* Al2InGa3As4N2 (Cm): AM05 (remark: doubtful: it includes the strain energy of another functional's geometry) formation energy -0.4 eV per atom
* rocksalt CdO (110) surface, 10.0 Å thin film: DFT-PBEsol surface energy 1.4 J/m²; vs experiment: CdO (Fm-3m): mean surface energy 0.5 J/m² (rough surface enthalpy from heat of dissolution of powder, heat of solution calorimetry)
* HfZr2SiO8 (I-4), neutral Zr vacancy (4-fold site), 24-atom cell: PBE0@PBE computed widest gap near the Fermi level 4.042 eV, computed gap between filled and empty levels 1.740 eV, net spin moment of the cell 4 μB, largest spin moment on one atom 0.399 μB
* Cd4S3Se (P3m1), Au_Cd (site 4 of 4), 6.25% Au substitution: RPBE computed widest gap near the Fermi level 0.848 eV, computed gap between filled and empty levels 0.000 eV